First-principles data

We ran r2SCAN with spin-orbit coupling, by independent particles and with the shift to HSE06's gap, where absorption reaches 1 per μm on Li6Zn2In4Ga8Se12S5 (P3m1) (gap: HSE06, wavelength: 589, thickness: 500) and found that its photon energy at which the absorption coefficient reaches 1 μm⁻¹ with spin-orbit coupling is 1.57 eV.
When Mg2Zn5Al2O14H14Br4Cl2F4 (P-1) (gap: HSE06, wavelength: 589, thickness: 500) is calculated with r2SCAN with spin-orbit coupling, by independent particles and with the shift to HSE06's gap, where absorption reaches 1 per μm (remark: by direct transitions alone, 0.20 eV above the indirect gap), the photon energy at which the absorption coefficient reaches 1 μm⁻¹ with spin-orbit coupling is 3.15 eV.